La6MoO12 (space group R-3, rhombohedral) by HSE06 hybrid DFT → computed band gap 3.72 eV
AlNaSe2 (space group I4/mcm, tetragonal) by HSE06 hybrid DFT → computed band gap 3.21 eV